First-principles data

Ca2Cu3O4Br2 in I4/mmm was studied in r²SCAN+U, where its absolute difference between majority- and minority-spin VBM energies equals 0.29 eV and its energy separation between the spin-up and spin-down conduction band minima equals 0.03 eV. Within r2SCAN, MgPt4P6 in C2/c is found to have a worst-axis resistivity scaling figure of merit ρ_0 × λ of 182 ×10⁻¹⁶ Ω m². Within r2SCAN, BaZrPt in P4/nmm is found to have an average volume per atom of 29 A^3/atom. CsNa2SbO4 in I-42m was studied in r2SCAN, where its m_e* (DOS) equals 0.46 m_e, its effective conduction band density of states (300 K) equals 7.9e+18 cm⁻³, its gap to the next-higher conduction band equals 3.62 eV, its effective hole mass equals 2.1 m_e, its hole DOS mass m_dh equals 11 m_e and its valence band effective density of states N_v at 300 K equals 9.1e+20 cm⁻³. Within r²SCAN+rVV10, C12H14N2O2S in P2_1 is found to have a mean atoms-in-molecules (AIM) charge on C of 0.26 e, a mean atoms-in-molecules (AIM) charge on H of 0.13 e, a mean atoms-in-molecules (AIM) charge on O of -1.14 e, a mean atoms-in-molecules (AIM) charge on N of -1.26 e and a mean atoms-in-molecules (AIM) charge on S of -0.08 e. NbRhGa in P-6m2 was studied in r2SCAN, where its mean atoms-in-molecules (AIM) charge on Nb equals 1.12 e, its mean atoms-in-molecules (AIM) charge on Rh equals -1.03 e and its mean atoms-in-molecules (AIM) charge on Ga equals -0.08 e. Within r²SCAN+U, LiNi6O6F in I4/mmm is found to have a Ni–O nearest-neighbor distance of 2.07 Å, a Li–F nearest-neighbor distance of 2.08 Å and a Li–O nearest-neighbor distance of 2.08 Å. Within r2SCAN, BaSn5 in P6/mmm is found to have an absorptive part of the interband relative permittivity at 0.5 eV of 66, an absorptive part of the interband relative permittivity at 0.75 eV of 52, an absorptive part of the interband relative permittivity at 1 eV of 57, an absorptive part of the interband relative permittivity at 1.25 eV of 37, an absorptive part of the interband relative permittivity at 1.5 eV of 21 and an absorptive part of the interband relative permittivity at 2 eV of 16. Mg2Hf4CN in P-3m1 was studied in r2SCAN, where its PDOS(E_F) of hafnium 5d orbitals per eV per atom of Hf equals 0.66, its PDOS(E_F) of carbon 2p orbitals per eV per atom of C equals 0.085 and its PDOS(E_F) of nitrogen 2p orbitals per eV per atom of N equals 0.11. KRaBiTeO6 in P4/nmm was studied in r²SCAN shifted to the HSE06 gap with spin–orbit coupling, where its RI (long-wavelength limit) equals 2.14, its ion-clamped dielectric constant equals 4.58, its real refractive index (589 nm) equals 2.24, its long-wavelength refractive-index anisotropy equals 0.016, its Δn(589 nm) equals 0.021 and its absorption threshold for vertical transitions at α = 1 μm⁻¹ equals 3.55 eV. omega-phase FeCu2Al7 was studied in r2SCAN, where its volume-normalized absorption cross section of a small nanosphere in water (400–700 nm) equals 8.2 μm²/μm³ and its volume-normalized absorption cross section of a small nanosphere in water (700–1350 nm) equals 3.8 μm²/μm³. BaGe2P2 in P4_2mc was studied in r2SCAN, where its Pugh ratio (K/G) equals 1.55, its longitudinal sound velocity v_L equals 4.68 km/s, its shear wave velocity equals 2.76 km/s, its average acoustic velocity equals 3.05 km/s, its Debye temperature equals 311 K and its minimum lattice thermal conductivity equals 0.66 W/mK. NiRu4Ga5 in P4/mmm was studied in r2SCAN, where its shear modulus μ equals 93.6 GPa, its elastic modulus (E) equals 245 GPa, its Poisson's ratio equals 0.31, its D_calc equals 10.2 g/cm³, its hydrostatic bulk modulus equals 215 GPa and its universal anisotropy factor A_U equals 0.29. Rh3As2 in P-4m2 was studied in r2SCAN, where its elastic stiffness constant C11 equals 235 GPa, its elastic stiffness constant C12 equals 151 GPa, its elastic stiffness constant C13 equals 164 GPa, its elastic stiffness constant C33 equals 339 GPa, its elastic stiffness constant C44 equals 65.8 GPa and its elastic stiffness constant C66 equals 68.9 GPa. Within r²SCAN+rVV10, C24H12I4N2 in P-1 is found to have a V_zz(N) of -8.10 ×10²¹ V/m², an EFG asymmetry parameter η at the N site of 0.21, a N quadrupolar coupling constant C_Q (absolute value) of 4.01 MHz and a maximum nitrogen nuclear quadrupole resonance (NQR) frequency of 3.22 MHz. Within r2SCAN, CaFeIrP2 in I-4m2 is found to have a density of states at the Fermi level of 0.56 per eV per atom. SrRh2Ga2B in P4/mmm was studied in r2SCAN, where its electron occupation of the 4d subshell per rhodium atom equals 8.3, its occupied Rh 4d band centre relative to E_F equals -3.56 eV, its electron occupation of the 4s subshell per gallium atom equals 1.2, its occupied Ga 4s band centre relative to E_F equals -7.03 eV, its electron occupation of the 4p subshell per gallium atom equals 2.3 and its occupied Ga 4p band centre relative to E_F equals -3.10 eV. Within r2SCAN, TiMoAs4 in Cm is found to have a shortest As–As distance of 2.45 Å, a Mo–As nearest-neighbor distance of 2.60 Å and a Ti–As nearest-neighbor distance of 2.63 Å. Within r2SCAN, Sr2Cu(AsO4)2 in C2/m is found to have a valence-band hole effective mass at an angle of 4° to a of 5.9 m_e, a hole mass along the b-axis of 17 m_e and a hole mass 4° off the ab-plane normal of 44 m_e. Within r²SCAN+U+rVV10, KCu2PdBr8 in P-1 is found to have an average volume per atom of 29 A^3/atom. Within r²SCAN+rVV10, LaPuNI2Br in C2/m is found to have a mean atoms-in-molecules (AIM) charge on La of 1.90 e, a mean atoms-in-molecules (AIM) charge on Pu of 1.75 e, a mean atoms-in-molecules (AIM) charge on N of -1.69 e, a mean atoms-in-molecules (AIM) charge on I of -0.63 e and a mean atoms-in-molecules (AIM) charge on Br of -0.69 e. Within r2SCAN, MoSi in P2_13 is found to have a ħω_p of 3.85 eV, a √⟨v_F²⟩ of 3.66 ×10⁵ m/s and an electrical resistivity times electron MFP of 12.4 ×10⁻¹⁶ Ω m². Within r2SCAN, Y2Fe3Si5 in P4/mnc is found to have an average volume per atom of 15 A^3/atom. Ba2GeO2Te2 in P2_1/m was studied in r²SCAN+rVV10, where its incompressibility equals 40 GPa.